When a free-standing (101) slab of polar orthorhombic (Pca21) ZrO<sub>2</sub> with 12 cation layers (bulk P ∥ c, clean slab, +/− faces set by P as cut) is calculated with one-shot HSE06 on r2SCAN+rVV10 orbitals and geometries (remark: not checked against measurements; the film left that phase as it relaxed, and what it became depends on the search; the k-mesh can miss a band edge), the ionization energy at the positive polar face is 7.17 eV, the ionization energy of the negative polar surface is 7.16 eV, the electron affinity (EA) on the face with positive polarisation charge is 1.96 eV, the electron affinity of the negative polar surface is 1.96 eV and the calculated energy gap (counting any surface states) is 5.20 eV.